Computed values

We ran transition-state theory on HSE06-D3(BJ)//r2SCAN+rVV10 on the reaction Si-H* + Ru(tmm)(CO)3 → Si-Ru(CO)3(tmm·H)* (Ru(tmm)(CO)3 = tricarbonyl(trimethylenemethane)ruthenium) on Si-H-terminated α-cristobalite SiO2(101) (4.9 groups/nm²) (lateral cell area 1.63 nm², under 10 Pa of gas) (remark: r2SCAN+rVV10 missed its lab check on sticking probabilities; with estimated vibrations) and found that its log10 of the net turnover frequency in s⁻¹ at 150 °C, neglecting competing reactions is -24.0, its log10 of the net turnover frequency in s⁻¹ at 250 °C, neglecting competing reactions is -19.2, its log10 of the net turnover frequency in s⁻¹ at 350 °C, neglecting competing reactions is -16.0 and its log10 of the net turnover frequency in s⁻¹ at 450 °C, neglecting competing reactions is -13.6.